Calculated properties

| crystal | symmetry | system | method | remark | result |
|---|---|---|---|---|---|
| RbTlIn3Br5 | No. 1 | - | r2SCAN+rVV10 | - | theoretical density 5.43 g cm⁻³; E_coh per atom 2.86 eV per atom |
| ordered K0.5Na0.5Cl | No. 123 | - | r2SCAN+rVV10 | - | static dielectric constant κ 8.8 |
| Li4ScTaN4 | No. 10 | - | r²SCAN | - | E_f -1.22 eV per atom |
| CsAuSe2 | No. 15 | - | r2SCAN+rVV10 | without LO-TO splitting | highest Γ-point phonon frequency 265 cm⁻¹ |
| TbNiIn2 | No. 63 | - | r²SCAN | - | cell volume per atom 20.6 A^3/atom |
| BiSb3O6 | No. 2 | - | HSE | - | theoretical min. direct gap 2.90 eV |
| half-Heusler NbFeSb | - | - | GGA-PBE | - | net spin moment 0.00 μB per atom |
| Mg2SiO4 | No. 227 | temperature: 300, bands: hse06, carriers: electrons, doping: 19 | perturbation theory (r2SCAN) | - | ion-clamped dielectric constant passed to AMSET 2.9 |